Calculated properties

When Ta2O5 (space group No. 12) is calculated with r2SCAN shifted to the HSE06 gap, the real part of the refractive index for E ∥ b at 589 nm is 2.03, the index of refraction at 4° to the a-axis for a wavelength of 589 nm is 2.04 and the index of refraction at 589 nm almost perpendicular to the ab-plane is 2.32. In experiments on Ta2O5 (phase not stated), the refractive index is 2.28 (at 400 nm).
When Li3MnSbO6 (space group C2) is calculated with r2SCAN+U shifted to the HSE06 gap, the n(589 nm, E ⊥ ab) is 1.93, the real part of the refractive index for E ∥ a at 589 nm is 2.09 and the real part of the refractive index for E ∥ b at 589 nm is 2.12.
When Cs2Ag2GeS4 (space group Fddd) is calculated with r2SCAN+rVV10 shifted to the HSE06 gap, the real part of the refractive index for E ∥ a at 589 nm is 2.27, the real part of the refractive index for E ∥ b at 589 nm is 2.19 and the refractive index for 589 nm light polarised parallel to the c-axis is 2.23.
When CaBO2(OH) (space group P21/c) is calculated with r2SCAN shifted to the HSE06 gap, the RI at 589 nm (33° from the c axis) is 1.58, the index of refraction at 54° to the a-axis for a wavelength of 589 nm is 1.66 and the real part of the refractive index for E ∥ b at 589 nm is 1.66. Experiment gives it a refractive index of 1.555 (sibirskite, at 589 nm, least principal value).
When Cs2CuF8 (space group No. 12) is calculated with r2SCAN shifted to the HSE06 gap, the n(589 nm) nearly ⊥ bc is 1.64, the real part of the refractive index for E ∥ b at 589 nm is 1.77 and the RI at 589 nm (3° from the c axis) is 1.82.
We ran r2SCAN+rVV10 shifted to the HSE06 gap on Rb2Na2GeS4 (space group No. 15) and found that its RI at 589 nm (8° from the c axis) is 1.97, its real part of the refractive index for E ∥ b at 589 nm is 1.98 and its n(589 nm) nearly ⊥ bc is 1.99.
We ran r2SCAN shifted to the HSE06 gap on CaTa2O6 (space group No. 162) and found that its real part of the refractive index at 589 nm with the electric field perpendicular to c is 2.06 and its refractive index for 589 nm light polarised parallel to the c-axis is 1.92.
We ran r2SCAN shifted to the HSE06 gap on Hg5O4Br2 (space group Ibam) and found that its real part of the refractive index for E ∥ a at 589 nm is 2.56, its real part of the refractive index for E ∥ b at 589 nm is 2.62 and its refractive index for 589 nm light polarised parallel to the c-axis is 2.60.
When Sr6Ni5O15 (space group No. 155) is calculated with r2SCAN+U shifted to the HSE06 gap, the real part of the refractive index at 589 nm with the electric field perpendicular to c is 2.41 and the refractive index for 589 nm light polarised parallel to the c-axis is 2.67.
When CaLa2O4 (space group No. 62) is calculated with r2SCAN shifted to the HSE06 gap, the real part of the refractive index for E ∥ a at 589 nm is 2.04, the real part of the refractive index for E ∥ b at 589 nm is 2.06 and the refractive index for 589 nm light polarised parallel to the c-axis is 2.01.
When Tl2MgBrCl3 (space group No. 71) is calculated with r2SCAN+rVV10 shifted to the HSE06 gap, the real part of the refractive index for E ∥ a at 589 nm is 2.00, the real part of the refractive index for E ∥ b at 589 nm is 1.97 and the refractive index for 589 nm light polarised parallel to the c-axis is 2.03.
When C16H12Br2CuN4 (space group No. 2) is calculated with r2SCAN+rVV10 shifted to the HSE06 gap, the RI at 589 nm (25° from the c axis) is 1.64, the index of refraction at 589 nm along a principal axis tilted 12° from b is 2.07 and the index of refraction at 28° to the a-axis for a wavelength of 589 nm is 2.13.
We ran r2SCAN shifted to the HSE06 gap on W11MoO36 (space group Pmmm) and found that its real part of the refractive index for E ∥ a at 589 nm is 2.88, its real part of the refractive index for E ∥ b at 589 nm is 2.67 and its refractive index for 589 nm light polarised parallel to the c-axis is 2.71.
When Rb2CeU2Se6 (space group No. 12) is calculated with r2SCAN+rVV10 shifted to the HSE06 gap, the real part of the refractive index for E ∥ b at 589 nm is 1.88, the index of refraction at 4° to the a-axis for a wavelength of 589 nm is 2.11 and the index of refraction at 589 nm almost perpendicular to the ab-plane is 2.20.
We ran r2SCAN+rVV10 shifted to the HSE06 gap on CeCuBr6 (space group No. 12) and found that its index of refraction at 12° to the a-axis for a wavelength of 589 nm is 2.27, its index of refraction at 589 nm along a principal axis tilted 25° from b is 2.84 and its RI at 589 nm (29° from the c axis) is 3.07.
We ran r2SCAN shifted to the HSE06 gap on Ca4As2S (space group No. 122) and found that its real part of the refractive index at 589 nm with the electric field perpendicular to c is 3.00 and its refractive index for 589 nm light polarised parallel to the c-axis is 3.09.
When Na2TlHgF8 (space group No. 2) is calculated with r2SCAN shifted to the HSE06 gap, the index of refraction at 589 nm along a principal axis tilted 47° from b is 1.57, the RI at 589 nm (37° from the c axis) is 1.94 and the index of refraction at 589 nm along a principal axis tilted 44° from b is 2.05.
We ran r2SCAN+rVV10 shifted to the HSE06 gap on TaNS (space group No. 166) and found that its real part of the refractive index at 589 nm with the electric field perpendicular to c is 3.93 and its refractive index for 589 nm light polarised parallel to the c-axis is 3.15.
We ran r2SCAN shifted to the HSE06 gap on MgHfN2 (space group No. 62) and found that its real part of the refractive index for E ∥ a at 589 nm is 2.43, its real part of the refractive index for E ∥ b at 589 nm is 2.56 and its refractive index for 589 nm light polarised parallel to the c-axis is 2.42.
We ran r2SCAN+U shifted to the HSE06 gap on Li2Al2CrSbO8 (space group No. 8) and found that its index of refraction at 18° to the a-axis for a wavelength of 589 nm is 1.85, its RI at 589 nm (18° from the c axis) is 1.87 and its real part of the refractive index for E ∥ b at 589 nm is 1.88.
We ran r2SCAN+rVV10 shifted to the HSE06 gap on Rb3La3HfS8 (space group No. 166) and found that its real part of the refractive index at 589 nm with the electric field perpendicular to c is 2.34 and its refractive index for 589 nm light polarised parallel to the c-axis is 2.15.
We ran r2SCAN+U shifted to the HSE06 gap on FeTiSbO6 (space group No. 163) and found that its real part of the refractive index at 589 nm with the electric field perpendicular to c is 2.36 and its refractive index for 589 nm light polarised parallel to the c-axis is 2.27.
When AgTiF6 (space group No. 12) is calculated with r2SCAN+rVV10 shifted to the HSE06 gap, the index of refraction at 48° to the a-axis for a wavelength of 589 nm is 1.64, the RI at 589 nm (20° from the c axis) is 1.82 and the real part of the refractive index for E ∥ b at 589 nm is 1.83.
When LaScS3 (space group Pnma) is calculated with r2SCAN shifted to the HSE06 gap, the real part of the refractive index for E ∥ a at 589 nm is 2.98, the real part of the refractive index for E ∥ b at 589 nm is 3.05 and the refractive index for 589 nm light polarised parallel to the c-axis is 3.05.